{"compound": "monoclinic HfO2", "space_group": "P21/c", "system": "Ti on Hf's site next to interstitial H, charge 0, spin 1/2, about C1 symmetry, nucleus: Hf with 7 O at 2.04 to 2.24 Å, 3.51 Å from the atom with the most spin", "method": "DD-PBE0 on HSE06 geometries", "Voronoi spin population of the atom [electrons]": 0.001}
{"compound": "4H-carborundum", "space_group": "P6₃mc", "system": "B_{C}-Oᵢ associate, 4H polytype, charge +2, spin 1/2, on the quasi-cubic site of C, about Cs symmetry, nucleus: Si with 4 C at 1.85 to 1.89 Å, 4.46 Å from the atom with the most spin, mean of 2 alike", "method": "PBEsol on HSE06 geometries", "Voronoi spin population of the atom [electrons]": 0.011}
{"compound": "beta-trisilicon tetranitride", "system": "Hᵢ-Oᵢ associate, charge 0, spin 1/2, about C1 symmetry, nucleus: Si with 4 N at 1.73 to 1.74 Å, 2.96 Å from the atom with the most spin", "method": "r²SCAN on HSE06 geometries", "remark": "this charge is never the stable one", "Voronoi spin population of the atom [electrons]": -0.001}
{"compound": "elemental silicon (Si)", "system": "Ge_{Si}-Hᵢ associate, charge 0, spin 1/2, about C3v symmetry, nucleus: Si with 1 H at 1.58 Å and 3 Si at 2.32 Å, 3.29 Å from the atom with the most spin", "method": "DD-PBE0 on HSE06 geometries", "remark": "this charge is never the stable one; probably depends on the cell's size", "Voronoi spin population of the atom [electrons]": 0.117}
{"compound": "zinc-blende SiGe", "system": "V_{Si}-Hᵢ associate, an ordered alloy, charge 0, spin 1/2, about Cs symmetry, nucleus: Si with 4 Ge at 2.40 Å, 6.05 Å from the atom with the most spin", "method": "PBEsol on HSE06 geometries", "Voronoi spin population of the atom [electrons]": 0.016}
{"compound": "α-quartz silicon(IV) oxide", "system": "N_{O}-N_{O} associate, charge -1, spin 1/2, about C1 symmetry, nucleus: Si with 1 N at 1.63 Å and 3 O at 1.64 to 1.65 Å, 3.56 Å from the atom with the most spin", "method": "PBEsol on HSE06 geometries", "remark": "HSE06, which gave the structure, may spread the hole too far", "Voronoi spin population of the atom [electrons]": 0.013}
{"compound": "hexagonal lanthanum sesquioxide", "space_group": "P3̄m1", "system": "Hᵢ-Oᵢ associate, charge 0, spin 1/2, about Cs symmetry, nucleus: La with 7 O at 2.30 to 3.00 Å and 1 H at 2.70 Å, 2.54 Å from the atom with the most spin, mean of 2 alike", "method": "DD-PBE0 on HSE06 geometries", "remark": "this charge is never the stable one", "Voronoi spin population of the atom [electrons]": -0.009}
{"compound": "monoclinic ZrO2", "space_group": "P21/c", "system": "Fe on Zr's site, charge +1, spin 5/2, about C1 symmetry, nucleus: Fe with 6 O at 1.80 to 2.22 Å, part of the defect and with the most spin", "method": "r²SCAN on HSE06 geometries", "Voronoi spin population of the atom [electrons]": 3.466}